Hf4InSnC2 [P-6m2]
functional: r²SCAN
ρ_el-ph (T = 300 K, lowest-resistivity direction): 14.91 μΩ cm
resistivity anisotropy ρ_max/ρ_min: 2.72
phonon-limited resistivity at 77 K from the Ziman formula (r2SCAN): 2.99 μΩ cm
temperature coefficient of the phonon-limited resistivity at 300 K in r2SCAN: 0.383 % per K
r2SCAN Drude scattering time τ at 300 K: 14.6 fs
Drude plasma frequency calculated with r2SCAN: 4.21 eV

Cs2TiSnW2O8(AsO4)2 [Pm]
functional: r²SCAN
r2SCAN high-frequency relative permittivity: 2.98

MnFeAl2 [Pmmm]
functional: r²SCAN
intermediate principal plasma energy normalized to the largest: 0.71
solar absorptance of a flat surface: 49 %
visible light transmission (VLT) at 10 nm film thickness: 25 %
LSPR quality factor −ε′/ε″ (λ = 633 nm): 0.00
633 nm reflectivity: 47 %
ΔR between polarizations at 633 nm: 5 points

B6CrLi2MgP12Re2 [P31m, no. 157]
functional: HSE06
average volume per atom: 13.2 A^3/atom

CaRe2O8 [P213], (110) surface
functional: r²SCAN
remark: perhaps lowered by a distortion
γ_surf: 0.28 J/m2

Cl2Cs2F2Ge [Pnma, no. 62], (010) face
functional: r²SCAN+rVV10
γ_surf: 0.14 J/m2

Au4Pd4Sb [I4/mmm, no. 139], spin-orbit: if heavy
functional: the bands' velocities (r²SCAN, with PBEsol's spin-orbit correction)
bare plasma frequency from the r2SCAN functional, after any correction for spin-orbit effects: 4.09 eV

AgHfIr2Mg2 [P4/mmm, no. 123]
functional: phonons alone in PBEsol, at 300 K, with spin-orbit coupling
phonon contribution to the electrical resistivity at 300 K, including spin-orbit effects: 9.95 μΩ cm
electron λ_mfp (300 K, with SOC): 19.2 nm

BaHPSr [P21/c, no. 14]
functional: r²SCAN+rVV10
pressure coefficient of the mean refractive index: 24.48 10⁻³ per GPa
maximum stress-optic coefficient: 17.04 per TPa
highest AO figure of merit for longitudinal acoustic waves: 30.54 10⁻¹⁵ s³/kg
maximum Brillouin figure of merit n⁷p²/(ρv): 850 10⁻⁹ m² s/kg

Be3PdTe4 [P-4m2]
functional: HSE06
calculated lowest direct bandgap: 2.05 eV

Sn2GeI6 [R-3]
functional: r²SCAN+rVV10
crystal density: 5.08 g/cm^3
ΔE vs. competing phases: 4 meV atom⁻¹
atomization energy per atom: 2.64 eV per atom

CoH2Ni [Pmma, no. 51]
functional: r²SCAN
shear modulus of elasticity: 85 GPa
Young modulus: 224 GPa

NV3 [C2221, no. 20], (131) face
functional: r²SCAN
γ_surf: 2.73 J/m2

La14O45Ti12 [P312, no. 149], (0001) face
functional: r²SCAN
γ_surf: 0.83 J/m2

N16W4Y7Zr [Pm, no. 6]
functional: r²SCAN, Reuss's bound at 300 K
r2SCAN Reuss-averaged bulk modulus at 300 K: 135.4 GPa

BeNbSi [P63/mmc, no. 194]
functional: r²SCAN
average volume per atom: 12.9 A^3/atom